Calculated properties

compound	case	method	remark	longest O-C bond length within the adsorbate [Å]
CO2 adsorbed on Si-terminated tetragonal WSi2(112) precovered with 9.6 CO per nm²	surface cell area 1.24 nm²	rev-vdW-DF2	the surface itself rearranges; the layer rearranges into a lower form than its reference; an adsorbed state may be short-lived; the layer has a lower arrangement that the search missed; the search may have missed a lower arrangement of the layer; may include a further rebuilding of the surface; the layer is metastable	1.18